Calculated properties

* trigonal Pd7Ag2 (P-31m), (0001) slab: RPBE surface energy σ 0.95 J/m2